{"compound": "clean Ge(100)-p(2×2) buckled-dimer surface after addition of 3.1 HCl per nm²", "system": "recoil ejection of GeCl from the surface, kick along the outward normal to the group GeCl as a whole, which has 3 Ge-Ge bonds to the surface and whose Ge lies 2.03 Å below the highest atom, 1.28 nm² cell at 0 K, one trajectory after a recoil of 6.964 eV", "method": "r2SCAN molecular dynamics", "change in GeCl height from 0 to 161.39 fs [Å]": 3.50, "change in GeCl height from 0 to 200.99 fs [Å]": 4.00, "change in GeCl height from 0 to 247.19 fs [Å]": 4.52}